Computed values

Compound	Space group	System	Method	Remark	Result
ordered MgSe0.75S0.25	#31	vacant sulfur site	r2SCAN+rVV10 with HSE06 band edges	further charges may be stable	(2+/0) CTL above the VBM 1.97 eV; (2+/0) CTL below the CBM 1.89 eV
4H-silicon carbide	-	pair made of a fluorine interstitial and a beryllium substitutional on silicon	HSE06 hybrid DFT	the host may rearrange around Be_Si–F_i(+1); Be_Si–F_i can rearrange into a lower defect	(1+/0) CTL above the VBM 0.28 eV; (1+/0) CTL below the CBM 2.86 eV